| formula | space group | case | theory | result |
|---|---|---|---|---|
| orthorhombic Al<sub>4</sub>CO<sub>4</sub> | Cmc2<sub>1</sub> | (110) surface plane, 9.6 Å thick film | DFT (PBEsol) | E<sub>surf</sub> 2.44 J/m^2 |
| orthorhombic TiGeO<sub>4</sub> | Pmc2<sub>1</sub> | selenium atom occupying an oxygen lattice site (next to 2 Ge and 1 Ti), substitution level 1/16 | DFT (PBEsol) | average bond length at the dopant site (3 nearest neighbors) 2.560 angstrom; per-atom volume change ΔV/V<sub>0</sub> 11.29 % |
| hexagonal magnesium titanium indium nitride (MgTi<sub>4</sub>InN<sub>2</sub>) | P-6m2 | - | hybrid DFT (HSE06) | average DOS within approximately ±0.4 eV of the Fermi level 0.393 states/eV per atom |
| cubic barium silver aluminum hydride (BaAgAlH<sub>6</sub>) | F-43m | zinc atom occupying an aluminum lattice site, substitution level 1/4 | TPSS | average DOS within approximately ±0.4 eV of the Fermi level 0.090 states/eV per atom |